At the optB88-vdW level, ZnPdIrCa2 (Imm2, No. 44) shows a theoretical band gap of 0.00 eV.